First-principles data

* amorphous InGaZnO4 of low density (5.24 g/cm³), In atom (bonded to 6 O; 3.25 Å from the defect) at interstitial H (charge -1; as a hydroxyl; nearest metals Zn at 2.3 Å, Zn at 2.6 Å, In at 2.9 Å, In at 3.0 Å and In at 3.3 Å): r²SCAN (remark: such values missed their lab check, which had only other elements; a learned potential made the glass; metals trap two of the electrons, and in HSE06 such forms are almost never as stable as charge +1) quadrupole coupling C_Q of ¹¹⁵In 217 MHz, field-gradient asymmetry η 0.65